Compound; Space group; Functional; Computed least direct gap [eV]
scheelite-type NaBiMo2O8; I-4, No. 82; hybrid DFT (HSE06); 4.12